Computed values

According to r²SCAN, TaTi3C2Ge2 (space group Pmm2) (+1.6% uniaxial strain along [001]) has a d_max from Ta to its first coordination shell of 2.230 Å and a ⟨ε_⊥⟩ of -0.311 %.

At the EAM (force field) level, Au6 Cu5 (space group Immm) (remark: without LO-TO splitting) shows a highest-frequency Γ mode without LO–TO splitting of 209 1/cm.

At the PBEsol level, Sn6CuTe2 (space group P-62m) shows an E_form of 0.01 eV/atom.

At the PET-OMAD-S (machine-learned potential) level, Ca1 Ga2 Mg5 (space group Immm) shows a lowest optical-branch frequency at the BZ center (negative for an imaginary mode) of 104.6 1/cm.

At the RPA@r2SCAN level, Al1 Mo2 W1 (space group P4/mmm) shows an E_form of 0.03 eV/atom.

According to r²SCAN, Ge1 Si2 Sn1 (space group Pmm2) (biaxially strained by +4.5% in the (001) plane, cell otherwise fixed) has a ⟨d_NN⟩ of 2.531 Å, a distance from germanium to the closest atom in its first coordination shell of 2.519 Å and a d_max from Ge to its first coordination shell of 2.668 Å.

At the WC level, Fe1 Ni6 Sn1 (space group P4/mmm) shows a total magnetic moment per atom of 0.62 μ_B/atom.

According to r²SCAN, Cd1 O6 Sc2 Si1 (space group R3) has a D_calc of 5.026 g/cm^3, a ⟨d_NN⟩ of 1.899 Å, an a-axis lattice constant of 5.342 Å and a c lattice constant of 26.18 Å.

At the HSE06 level, O6 Sr2 Ti1 Zr1 (space group Fm-3m) shows a theoretical direct band gap of 3.991 eV.

At the HSE06 level, La4AsPTe2 (space group Pmm2) (-2% biaxial strain in the (001) plane) shows a theoretical VBM–CBM gap of 0.00 eV.

At the r²SCAN level, Br1 Cl3 Cr1 Cu1 (space group P1) (remark: not the ground state) shows a hole effective mass m_h* harmonically averaged over directions of 2.933 m₀ and a maximum spin magnetic moment on a single atom of 2.814 Bohr magnetons.

At the DSH level, Ga2 Ge1 O6 Si1 (space group P31m) (at a pressure of 12 GPa) shows a theoretical VBM–CBM gap of 6.86 eV.